Computed values

Q: What does r²SCAN give for In2 O6 W1 (P4$_{2}$/mnm)?
A: The mean phonon frequency (In) is 171 cm-1, the mean phonon frequency (W) is 185 cm-1 and the mean phonon frequency (O) is 442 cm-1.

Q: What does r²SCAN give for Ca1 Mg1 O4 Sn1 (Imma)?
A: The mean phonon frequency (Ca) is 251 cm-1, the mean phonon frequency (Mg) is 301 cm-1, the mean phonon frequency (Sn) is 207 cm-1 and the mean phonon frequency (O) is 428 cm-1.

Q: What does r²SCAN give for CdS2O7 (P21/c)?
A: The mean phonon frequency (Cd) is 118 cm-1, the mean phonon frequency (S) is 673 cm-1 and the mean phonon frequency (O) is 513 cm-1.

Task: estimate the r2SCAN+U result for F4 Mn3 O2 (P4$_{2}$/mnm).
Answer: mean phonon frequency (Mn) 253 cm-1, mean phonon frequency (O) 422 cm-1 and mean phonon frequency (F) 295 cm-1

Q: What does r²SCAN give for K2ZrO3 (Pnma)?
A: The mean phonon frequency (K) is 129 cm-1, the mean phonon frequency (Zr) is 241 cm-1 and the mean phonon frequency (O) is 375 cm-1.

Q: What does r²SCAN give for Y2Mo4O15 (P21/c)?
A: The mean phonon frequency (Y) is 180 cm-1, the mean phonon frequency (Mo) is 297 cm-1 and the mean phonon frequency (O) is 433 cm-1.

Task: estimate the r²SCAN result for As1 Cu1 Se1 (Pbcn).
Answer: mean phonon frequency 152 cm-1, Debye temperature of the mean phonon frequency 292 K, widest phonon gap 0 cm-1, zero point energy 28.4 meV/atom and isochoric specific heat at 298 K 0.326 J/(g K)

Q: What does r2SCAN+U+rVV10 give for Mo1 O2 (R3m)?
A: The mean phonon frequency (Mo) is 304 cm-1 and the mean phonon frequency (O) is 523 cm-1.

Q: What does r²SCAN give for SnSi2S6 (C2/c)?
A: The mean phonon frequency (Sn) is 138 cm-1, the mean phonon frequency (Si) is 385 cm-1 and the mean phonon frequency (S) is 247 cm-1.

Q: What does r²SCAN give for Ag6 Bi1 F12 (P-1)?
A: The mean phonon frequency is 177 cm-1, the Debye temperature of the mean phonon frequency is 339 K, the widest phonon gap is 34 cm-1, the zero point energy is 32.9 meV/atom and the isochoric specific heat at 298 K is 0.404 J/(g K).

Q: What does r²SCAN give for C2 Eu1 N2 S2 (C2/c)?
A: The mean phonon frequency (Eu) is 84 cm-1, the mean phonon frequency (C) is 750 cm-1, the mean phonon frequency (N) is 545 cm-1 and the mean phonon frequency (S) is 234 cm-1.

Q: What does r²SCAN give for Al1 O4 V1 (C2/m)?
A: The mean phonon frequency (Al) is 417 cm-1, the mean phonon frequency (V) is 387 cm-1 and the mean phonon frequency (O) is 484 cm-1.

Q: What does r²SCAN give for SrZnPF (P4/nmm)?
A: The mean phonon frequency (Sr) is 130 cm-1, the mean phonon frequency (Zn) is 134 cm-1, the mean phonon frequency (P) is 247 cm-1 and the mean phonon frequency (F) is 262 cm-1.

Q: What does r2SCAN+rVV10 give for Cr1 S4 Te1 (P2/m)?
A: The mean phonon frequency is 219 cm-1, the Debye temperature of the mean phonon frequency is 421 K, the widest phonon gap is 0 cm-1, the zero point energy is 40.8 meV/atom and the isochoric specific heat at 298 K is 0.439 J/(g K).

Q: What does r²SCAN give for Al1 Ba1 F1 O4 Sr2 (I4/mcm)?
A: The mean phonon frequency (Ba) is 104 cm-1, the mean phonon frequency (Sr) is 151 cm-1, the mean phonon frequency (Al) is 480 cm-1, the mean phonon frequency (O) is 377 cm-1 and the mean phonon frequency (F) is 253 cm-1.

Q: What does r2SCAN+U give for Ba1 O8 V3 (P-1)?
A: The mean phonon frequency (Ba) is 70 cm-1, the mean phonon frequency (V) is 364 cm-1 and the mean phonon frequency (O) is 426 cm-1.